First-principles data

linear response in r²SCAN gives CaTi2NbIn2 [P4/mmm] (spin-orbit: if heavy) an EPC constant λ (r2SCAN, SOC-corrected where applicable) of 0.55.

linear response in r²SCAN gives Sc4Nb5C4N5 [P-3m1] (spin-orbit: if heavy) an EPC constant λ (r2SCAN, SOC-corrected where applicable) of 0.98.

linear response in r²SCAN predicts that VTi<sub>2</sub>C<sub>3</sub> [P6<sub>3</sub>/mmc] (spin-orbit: if heavy) has an EPC constant λ (r2SCAN, SOC-corrected where applicable) of 1.22.

linear response in r²SCAN gives BeCoB<sub>3</sub> [Pmn2<sub>1</sub>] (spin-orbit: if heavy) an EPC constant λ (r2SCAN, SOC-corrected where applicable) of 1.14.

linear response in r²SCAN gives YLa<sub>2</sub> [I4/mmm] (spin-orbit: if heavy) (remark: relaxed again to a volume 9% larger than its try's) an EPC constant λ (r2SCAN, SOC-corrected where applicable) of 2.38.

linear response in r²SCAN predicts that AgCs<sub>2</sub> [P2<sub>1</sub>/m] (spin-orbit: if heavy) has an EPC constant λ (r2SCAN, SOC-corrected where applicable) of 0.12.